Q: What does r2SCAN meta-GGA give for orthorhombic KHfON (Pca2_1, No. 29)?
A: The electron effective mass m* is 0.72 mₑ.

Q: What does r2SCAN meta-GGA give for monoclinic Sc6GeAs2S3 (C2/m, No. 12)?
A: The elastic stiffness C44 is 85.1 GPa, the elastic stiffness C55 is 56.5 GPa, the elastic stiffness C66 is 55.5 GPa, the elastic stiffness C15 is 13.9 GPa, the elastic stiffness C25 is -7.0 GPa and the elastic stiffness C35 is -6.1 GPa.

Q: What does r2SCAN meta-GGA give for monoclinic SrPt2Sn2 (C2/m, No. 12)?
A: The Fermi-level DOS including spin-orbit effects is 0.33 per eV per atom.

Q: What does r2SCAN+U+rVV10 shifted to the HSE06 gap give for monoclinic VF3·2H2O (P2_1/c, No. 14)?
A: The direct-transition absorption onset at α = 1 × 10⁴ cm⁻¹ is 5.23 eV, the theoretical onset energy in excess of the band gap Eg is 1.65 eV, the direct-transition absorption onset at α = 10 × 10⁴ cm⁻¹ is 6.44 eV, the absorption coefficient at 589 nm from direct transitions is 0.00 per μm and the ideal solar conversion efficiency of a 0.5 micron thick PV cell without phonon-assisted absorption is 0.1 %.

Q: What does r2SCAN meta-GGA give for Fe2Pd9Sn (P4/mmm)?
A: The mean atoms-in-molecules (AIM) basin volume for Fe is 10.9 Å³, the mean atoms-in-molecules (AIM) basin volume for Pd is 15.8 Å³ and the mean atoms-in-molecules (AIM) basin volume for Sn is 15.3 Å³.

Task: estimate the r2SCAN+U+rVV10 result for monoclinic C2H10Cr2N2O7 (C2/c, No. 15).
Answer: formation energy relative to the convex hull 317 meV atom⁻¹ and crystal density 2.27 g cm⁻³

Task: estimate the r2SCAN meta-GGA result for triclinic Fe3Co (P-1, No. 2).
Answer: plasma energy 5.86 eV, root-mean-square Fermi velocity 6.89 ×10⁵ m/s, resistivity–mean free path product (ρλ) 12.1 ×10⁻¹⁶ Ω m², min. plasma freq. 5.71 eV, maximum plasma frequency 5.97 eV and ρλ along the most favorable axis 11.5 ×10⁻¹⁶ Ω m²

Q: What does r2SCAN meta-GGA give for BaSr4Pd (C2/m)?
A: The saturation magnetization is 0.008 T and the spin polarization P at the Fermi energy is -14 %.

Task: estimate the r2SCAN meta-GGA result for trigonal Ca6IrAu (P-31c, No. 163).
Answer: number of 5d electrons per iridium atom in filled states 9.0, iridium 5d band centre (filled states only, Fermi level at zero) -2.09 eV, number of 5d electrons per gold atom in filled states 9.9 and gold 5d band centre (filled states only, Fermi level at zero) -5.00 eV

Task: estimate the r2SCAN meta-GGA result for Sc2ZrPdCu2Al3 (Amm2).
Answer: color coordinate L* 76, a* value 0.00, CIE b* 1 and CIE 1976 a,b chroma 1

Task: estimate the r2SCAN+rVV10 result for trigonal NaCdAlCl6 (P312, No. 149).
Answer: average Bader charge of Na 0.89 e, average Bader charge of Cd 1.23 e, average Bader charge of Al 2.47 e and average Bader charge of Cl -0.77 e

Q: What does r2SCAN meta-GGA give for tetragonal Li2CuHfO4 (I-4m2, No. 119)?
A: The electron effective mass mn* (density of states) is 7.1 mₑ, the 300 K effective density of conduction-band states NC is 4.7e+20 cm⁻³, the energy distance to the next-lowest conduction band with the same spin orientation is 3.83 eV, the hole effective mass mh* is 3.9 mₑ, the hole density-of-states effective mass is 5.6 mₑ and the valence-band effective DOS at 300 K is 3.3e+20 cm⁻³.

Task: estimate the r2SCAN meta-GGA result for monoclinic PdSiP (C2/m, No. 12).
Answer: interband imaginary permittivity ε″ at 0.5 eV 5.4, interband imaginary permittivity ε″ at 0.75 eV 7.0, interband imaginary permittivity ε″ at 1 eV 8.3, interband imaginary permittivity ε″ at 1.25 eV 10, interband imaginary permittivity ε″ at 1.5 eV 14 and interband imaginary permittivity ε″ at 2 eV 15

Q: What does r2SCAN+rVV10 give for orthorhombic Cs2ZnI4 (Pnma, No. 62)?
A: The energy separation ΔE to the next valence band is 0.00 eV.

Q: What does r2SCAN+rVV10 shifted to the HSE06 gap give for trigonal CsAgB2Cl8 (P-3, No. 147)?
A: The refractive index perpendicular to the c axis at 589 nm is 1.78 and the n (E ∥ c, λ = 589 nm) is 1.77.

Q: What does r2SCAN+rVV10 give for USe2Cl (Cmcm)?
A: The average Bader charge of U is 2.04 e, the average Bader charge of Se is -0.72 e and the average Bader charge of Cl is -0.61 e.